Zn2LaBaSi2 (#164), +2% isotropic strain within the (0001) plane | SevenNet-l3i5 (machine-learned potential) (remark: without LO-TO splitting) | ω_max(Γ) 221 1/cm
Zn4CuHf (#191), lattice parameters set to HfPdZn4 values | PBEsol | ρλ along the c-axis 7.918 10⁻¹⁶ Ω m²
SnNb3S8 (#164) | rVV10 | bulk modulus K 39 GPa
VB4 (#12) | r2SCAN | lattice constant a 5.654 angstrom | lattice parameter b 5.559 angstrom | cell length c 2.902 angstrom | mass density 3.995 g/cc | mean nearest-neighbor separation 1.843 angstrom | mean bond length at the V site for 12-fold coordination 2.207 angstrom
CoAuS2 (#166) | PET-OMat-S+D3(BJ) (machine-learned potential) | ΔEf -0.46 eV/atom
ordered In0.5Ga0.5Te0.5S2.5 (#1) | PBEsol | cell volume per atom 26.2 Å³/atom
In4BSb5 (#160) | r2SCAN | mean density of states in a window of roughly ±0.2 eV centred on EF 0.074 states/eV per atom
Al2Cd2Se5 (#164) | r2SCAN+D3(BJ) | CBM effective mass 0.16 m0